Computed values

* (-111)-oriented monoclinic ZrO2 after surface hydroxylation (4.5 × 10¹⁴ OH/cm² in bridging sites), F atom (in CF; bonded to C) of reacted CF2 (split into CHFO (with OH from the slab, on Zr) and F (on Zr)), adsorbed at a surface density of 0.75 × 10¹⁴ per cm²: r2SCAN ΔSCF on r2SCAN+rVV10 geometries (remark: not checked against measurements; other products may be lower) F 1s BE shift, initial-state part (reference: F bonded to C in gas-phase CF2) 0.01 eV
* Si(100)-p(2×2) (clean, buckled dimers), F atom (bonded to Ta; F-Ta 1.88 Å; one of 3 alike) of intact adsorbed TaF5, adsorbed at a surface density of 0.85 × 10¹⁴ per cm²: r2SCAN ΔSCF on r2SCAN+rVV10 geometries (remark: not checked against measurements; partly dissociated, with a bond stretched by over 18%) initial-state term of the F 1s core-level binding-energy shift relative to F with an Ta neighbour in gaseous TaF5, averaged over 5 such atoms -0.35 eV
* bare bixbyite In2O3(111), F atom (in F5Mo; bonded to Mo; one of 2 alike) of reacted MoF6 (split into F5MoO (with O from the slab, on In) and F (on In)), coverage 0.56 per nm²: r2SCAN ΔSCF on r2SCAN+rVV10 geometries (remark: not checked against measurements; other products may be lower) F 1s BE shift, initial-state part (reference: F bonded to Mo in gas-phase MoF6) -0.67 eV
* pristine wurtzite ZnO(10-10), F atom (bonded to Zn of the surface) of reacted NF3 (split into FN (on O) and 2 × F (on Zn)), adsorbed at a surface density of 0.75 × 10¹⁴ per cm²: r2SCAN ΔSCF on r2SCAN+rVV10 geometries (remark: not checked against measurements; other products may be lower) F 1s BE shift, initial-state part (reference: F bonded to N in gas-phase NF3) -4.35 eV
* bare, unpassivated (10-10) GaN, F atom (bonded to Xe) of intact adsorbed XeF2, adsorbed at a surface density of 1.01 × 10¹⁴ per cm²: r2SCAN ΔSCF on r2SCAN+rVV10 geometries (remark: not checked against measurements; at best metastable, as a reacted form is lower) F 1s BE shift, initial-state part (reference: F bonded to Xe in gas-phase XeF2) 0.68 eV
* clean β-Si3N4(0001) surface, F atom (bonded to S; one of 5 alike) of intact adsorbed SF6, adsorbed at a surface density of 0.67 × 10¹⁴ per cm²: r2SCAN ΔSCF on r2SCAN+rVV10 geometries (remark: not checked against measurements; the surface is metastable, as it has a lower form; at best metastable, as a reacted form is lower) F 1s BE shift, initial-state part (reference: F bonded to S in gas-phase SF6) 1.54 eV